crystal, space group, case, method, remark, result
diamond cubic Si, Fd-3m, "Au on Si's site next to interstitial vanadium (V, which isn't a vacancy), net spin 2 μB at charge 0 and 3 μB at charge -1", DFT-HSE06, -, "mass-weighted structural difference ΔQ = (Σ m_i ΔR_i²)^½ between charge states 0 and -1 1.50 amu^½ Å; largest atom displacement on changing charge state, 0/-1 0.11 Å"
"ZrO₂:Ho (Pca2₁, 6.25% cation-site substitution, 1.56% of O sites vacant for charge balance)", -, "zero external stress, random alloy modelled by one Zr₃₀Ho₂O₆₃ SQS", r²SCAN+rVV10, not checked against measurements, unit-cell edge length a 5.281 Å; lattice parameter b 5.076 Å; c 5.111 Å
Mo on the Ni site at the (011) twin boundary in MnP-type NiSi, -, segregant areal density 1.51 nm^-2, LAK + Landauer transport, the same calculation in r2SCAN missed its lab check on pure metals' clean boundaries; may not be converged, solute-induced increase in specific grain boundary resistance 0.13 fΩ m²; Sharvin-corrected specific resistance 2.02 fΩ m²; mean reflection coefficient for electrons 53.0 %; areal Landauer conductance 0.2626 ×10¹⁵ S/m²
a-Al₂O₃ functionalized with OH at 7.2 groups/nm², -, "O atom (bonded to H and C; accepting an H bond from O, donating 2 H bonds to O) of intact adsorbed 2,2,6,6-tetramethyl-3,5-heptanedione (enol), θ = 0.45 nm⁻²", HSE06 ΔSCF on r²SCAN+rVV10 geometries, "its lab check passed, but had no case like this; one small patch, and a learned potential made the glass; the surface is metastable, as it has a lower form", BE(O 1s) relative to E_vac of the surface prior to adsorption (single-line experimental calibration) 538.90 eV; O 1s binding energy shift relative to the substrate peak 2.91 eV
"CH₂CH₂I* on CO-precovered Ir(111), 7.8 CO nm⁻²", -, surface cell area 1.03 nm², r²SCAN+rVV10//rev-vdW-DF2, "the same calculation in rev-vdW-DF2 missed its lab check on clean surfaces; the layer rearranges into a higher form than its reference, and a lower one may exist", formation energy w.r.t. CH₄(g) + HI(g) + H₂(g) 1.28 eV; change in adsorption energy relative to the clean surface (positive = weaker binding) 0.94 eV
m-zirconia, -, "Cl–N complex (Cl_{O}–N_{O}), charge +3, spin 1/2, on the O site with 3 Zr at a mean 2.09 Å and the O site with 3 Zr at a mean 2.09 Å, about C1 symmetry, nucleus: Zr with 6 O at 2.07 to 2.34 Å and 1 N at 2.26 Å, 2.26 Å from the atom with the most spin", DFT-HSE06, the isotropic part lacks core polarization, ⁹¹Zr anisotropic hyperfine coupling constant b (A∥ = a + 2b) -0.81 MHz
an extra Au atom in amorphous Ru46W28N26, -, "relaxed from the largest voids, mean over sites", RPBE on r²SCAN geometries, not checked against measurements; a learned potential made the glass; the glass settled further at some sites, solution energy referenced to bulk Au 1.24 eV
GaN (gallium nitride), -, "P–Be complex (P_{N}–Beᵢ), charge +1, spin 1/2, about Cs symmetry, nucleus: Ga with 4 N at 1.93 to 1.97 Å, 3.88 Å from the atom with the most spin", DFT-HSE06, this charge is never the stable one; the isotropic part lacks core polarization, ⁶⁹Ga isotropic hyperfine coupling 39.6 MHz; Ga-69 dipolar hyperfine constant A_dip (A∥ = A_iso + 2A_dip) 1.63 MHz
perfect crystal of fluorite CoSi2, -, "smallest cell, too small to slip, elongated along the normal to (111) at 0 K without lateral cell relaxation or shear, tensile stress counted positive", DFT-r2SCAN, -, normal traction at 18% strain 28.9 GPa; normal traction at 21% strain 32.2 GPa; normal traction at 24% strain 34.8 GPa; normal traction at 27% strain 36.8 GPa; normal traction at 30% strain 38.2 GPa; normal traction at 33% strain 39.1 GPa
perovskite SrTiO3 with 4 Ba for Sr in 8 formula units, -, "one quasi-random cell, (111) film clamped to the lattice of SrRuO3, space group Cc, pseudocubic axes a ≤ b ≤ c", DFT (LDA), the same calculation in PBEsol on the r2SCAN+rVV10 structure missed its lab check; for one orientation of the dopants, "clamped-ion permittivity ε_∞,a 6.44; electronic dielectric constant ε_∞ along b 6.44; high-frequency relative permittivity parallel to the c axis 6.43"
surface reaction Mo(C₆H₆)₂* → Mo(cyclo[CCHCHCHCHCH])(C₆H₆)* + H* on Mo(321) with a preadsorbed CO coverage of 6.6 per nm², -, surface cell area 1.67 nm², RPBE//rev-vdW-DF2, -, "E_a,app (from the gas-phase reactant) 0.96 eV"
"W(110) slab, initially bare, with I surface coverage of 1.2 atoms per square nanometre", -, 0.85 nm² surface cell, r²SCAN+rVV10, -, back bonds broken per computational cell 0
interstitial O near the interface of amorphous HfO2 on amorphous In2O3, -, "1.4 Å into the amorphous In2O3 from interface 1, bonded to 2 In + 1 O at charge +2, bonded to 4 In at charge -2", DFT-HSE06, one site in one model; includes a wider rearrangement of the stack; the defect moves or rebonds away from this site; not converged with the cell's size; its depth differs with its charge; this method missed its lab check, effective correlation energy U_eff at charge state +1 -0.76 eV
"tetragonal HfO₂ (P42/nmc) doped with nitrogen on 3.12% of the anion sites, charge-balanced by oxygen vacancies on 1.56% of the O sites", -, "sharing the in-plane lattice of the polar phase's (001) film at 0% biaxial strain, in the orientation where its own energy is lowest, Hf₃₂O₆₁N₂ computational cell", DFT (LDA), "not checked against measurements; the tetragonal cell is distorted, and is tetragonal only on average", direction-averaged optical permittivity 5.24
(10-10) face of beta-Si₃N₄ carrying 4.5 NH₂ sites and 4.5 NH sites per nm², -, "band of the symmetric N-H stretch of weakly hydrogen-bonded NH2 bonded to Si (one mode per cell) at the reacting site after the step N-H* + Hf(NMe2)4 → N-Hf(NMe2)3* + HNMe2, cell area 1.3 nm²", rev-vdW-DF2, the product may have lower forms, ⟨d⟩ of the stretching bonds 1.027 Å
a-SiO₂ functionalized with OH at 4.1 groups/nm², -, "Si atom (in a molecule with no bond to the surface; bonded to 4 I) of intact adsorbed SiI4, θ = 0.69 nm⁻²", PBEsol ΔSCF on r²SCAN+rVV10 geometries, "not checked against measurements; one small patch, and a learned potential made the glass; the surface is metastable, as it has a lower form", Si 2p3/2 binding energy shift relative to Si bonded to 4 I in gas-phase SiI₄ -0.75 eV
amorphous Ga-Zn oxide (Ga:Zn = 1:1), -, "O atom (bonded to 3 Ga; 2.69 Å from the defect) at an O vacancy with one H 2.5 Å away (charge -1; as H on metal; the missing O was bonded to 1 Ga and 2 Zn; the metals nearest to the vacant site are Ga at 1.6 Å, Zn at 1.7 Å, Zn at 2.2 Å, Ga at 2.9 Å and Ga at 3.3 Å)", LAK on r²SCAN geometries, such values missed their lab check; a learned potential made the glass; metals trap two of the electrons, ¹⁷O quadrupole coupling C_Q (eQV_zz/h) 4.53 MHz
NiF₂(110) surface, -, "reaction Ni* + NH3(g) → Ni(NH3)* at a top Ni atom (originally bonded to 5 F), 1.20 nm² surface cell", r²SCAN+rVV10, not checked against measurements, reaction energy for uptake of the ligand -1.85 eV
m-hafnium oxide, -, "C–La complex (C_{O}–La_{Hf}), O site (3 × Hf, 2.04–2.14 Å), q = +3", DFT-r2SCAN, "such values missed their lab check, which had only other elements; the frozen core may make Hf's shifts 10 to 20% too large", initial-state ΔBE(Hf 4f) vs. defect-free crystal (single atom at r = 2.5 Å from defect center) 0.58 eV; initial-state ΔBE(Hf 4f) vs. defect-free crystal (single atom at r = 2.6 Å from defect center) 0.69 eV
reactant complex of the gas-phase reaction MoCp2 + Si(OH)(NH2)3 → MoH(OSi(NH2)3)Cp2, -, triplet; second reactant: a molecular model of a silanol on nitride; surface modeled: silicon nitride, ωB97X-D3(BJ), -, H–O distance (bond broken in the reaction) 0.97 Å; H-O Mayer bond order (bond broken by the reaction) 0.89; Mo–H distance (bond formed in the reaction) 2.75 Å; Mayer bond order of the Mo–H bond formed in the reaction 0.05; Mo–O distance (bond formed in the reaction) 3.72 Å; Mayer bond order of the Mo–O bond formed in the reaction 0.00
InP (indium phosphide), -, "vacancy–H complex (V_{P}–Hᵢ), charge +1, spin 1/2, about Cs symmetry, nucleus: In with 3 P at 2.56 to 2.60 Å, with the most spin", DD-PBE0 on HSE06 geometries, this charge is never the stable one; the isotropic part lacks core polarization, A_iso(¹¹⁵In) 2490 MHz; b(¹¹⁵In) (A∥ = a + 2b) 112 MHz
Ta2Si, I4/mcm, "free-standing 0.49 nm diameter [001] nanowire, 6 atoms per repeat, as Ta4Si2, 300 K, current along the wire", PBEsol on rescaled r²SCAN geometries, "not checked against measurements; gapped, so only thermal carriers conduct and the value is very unsure; run without spin, though it may be magnetic", ballistic conductance G_b 0.731 G₀; ballistic electrical conductance divided by cross-section area 0.300 ×10¹⁵ S/m²; ballistic conductance per unit area relative to bulk 0.599; conductivity normalised by its bulk value at the same constant τ 0.295
interstitial O atom in the vicinity of the a-Al₂O₃/a-In₃GaZn₂O₈ interface, -, "2.7 Å into the amorphous In3GaZn2O8 from interface 1, bonded to 1 In + 1 O + 1 Zn at charge +1, bonded to 2 Ga + 1 In at charge -2", HISS, one site in one model; the defect moves or rebonds away from this site; not converged with the cell's size; the same calculation in HSE06 missed its lab check, effective correlation energy U_eff at charge state -1 -1.64 eV
reaction Ni(EtCp)2* + O* → Ni(EtCp)* + cyclo[C(CH2CH3)(O)CHCHCHCH]* on Ni(111), -, -, optB88-vdW//rev-vdW-DF2, "the same calculation in rev-vdW-DF2 missed its lab check; the path may rise further; only an estimate, as no saddle converged", activation energy relative to the separately adsorbed reactants 0.50 eV